| Formula | Space group | Method | Result |
|---|---|---|---|
| ordered In$_{0.8}$Ga$_{0.2}$Te | Cmcm, no. 63 | r²SCAN+rVV10 | bulk modulus 23 GPa |
| TiTa$_{2}$W$_{3}$Re$_{4}$ | R$\bar{3}$m, no. 166 | DFT-r2SCAN | magnetic moment 0.00 μB/atom |